TiSiO4 (Cmmm), +2% uniaxial strain along [001], other dimensions held; LDA; energy relative to the unstrained cell 6.435 meV/atom; uniaxial stress, positive in tension 11.36 GPa
Ruddlesden-Popper Sr2ZrO4, under uniaxial strain of -2.4% in the [001] direction, other dimensions fixed; PBEsol; energy relative to the unstrained cell 7.231 meV/atom; uniaxial stress, positive in tension -6.343 GPa